Computed values

Q: What does HSE06+D3(BJ) give for a neutral Cu interstitial in MgSnO2 [Aem2] (32-atom cell, from the pure elements) (remark: doubtful: it includes the strain energy of another functional's geometry)?
A: The defect formation energy is 1.73 eV.

Q: What does HSE06 give for a neutral Ni antisite on the Zr site ($\mathrm{Ni_{Zr}}$) in monoclinic ZrNi$_3$Ge$_2$Si$_2$ [Pm, #6] (32-atom host supercell, chemical potentials taken from the elemental phases) (remark: doubtful: it includes the strain energy of another functional's geometry)?
A: The defect formation energy is 2.20 eV.

Task: estimate the LDA result for a neutral O vacancy (site 2 of 3) in PbSnO3 [C2/c] (40-atom cell, from the pure elements) (remark: doubtful: it includes the strain energy of another functional's geometry).
Answer: defect formation energy 3.88 eV

Task: estimate the r2SCAN result for a neutral B interstitial in Mg5Pt6Ni [Immm] (36-atom cell, from the pure elements).
Answer: defect formation energy -0.44 eV